HSE06 gives interstitial H near the interface of HfO2/SiO2 on Si(001) (1.3 Å into the amorphous SiO2 from interface 1, the upper (001) face of Si against SiO2, bonded to 1 Si at charge +1, bonded to 1 Si at charge -1) (remark: one site in one model; a metastable level; its rebonding leaves an atom further out short of a bond; not converged with the cell's size; this method missed its lab check) an unrelaxed charge transition level (0 → +1, initial-state geometry) with respect to the valence band top of Si of 0.19 eV, an E(q = +1, geometry of q = 0) − E(q = +1, relaxed geometry) of 0.15 eV and a ΔQ (+1/0) of 2.1 amu^½ Å.
HSE06 predicts that interstitial O near the SiO2/Si(001) interface under 1.5% biaxial compressive strain (0.1 Å into the Si from interface 1, bonded to 2 Si at charge 0, bonded to 2 Si at charge -2) (remark: one site in one model; a metastable level; its rebonding leaves an atom further out short of a bond; this method missed its lab check) has an unrelaxed charge transition level (-1 → -2, initial-state geometry) with respect to the valence band top of Si of 1.13 eV, an E(q = -2, geometry of q = -1) − E(q = -2, relaxed geometry) of 0.20 eV and a ΔQ (-1/-2) of 2.7 amu^½ Å.
HSE06 gives hafnium on the silicon site near the HfO2/silicon(001) interface (1.3 Å into the Si from interface 2, the lower (001) face of Si against HfO2, at a site bonded to 4 Si) (remark: one site in one model; one charge is only metastable; includes a wider rearrangement of the stack; includes rebonding) an unrelaxed charge transition level (-1 → 0, initial-state geometry) with respect to the valence band top of Si of 0.28 eV, an E(q = 0, geometry of q = -1) − E(q = 0, relaxed geometry) of 0.88 eV and a ΔQ (0/-1) of 12.1 amu^½ Å.
HSE06 gives a missing Si atom close to the Si4O5N2/Si(001) heterointerface (3.3 Å into the Si from interface 2, at a site bonded to 4 Si) (remark: one site in one model; includes a wider rearrangement of the stack; the carrier is trapped on other atoms nearby; its rebonding leaves an atom further out short of a bond; not converged with the cell's size; a broken-symmetry spin state; this method missed its lab check) an unrelaxed charge transition level (0 → +1, initial-state geometry) with respect to the valence band top of Si of 0.09 eV, an E(q = +1, geometry of q = 0) − E(q = +1, relaxed geometry) of 0.25 eV and a ΔQ (+1/0) of 2.1 amu^½ Å.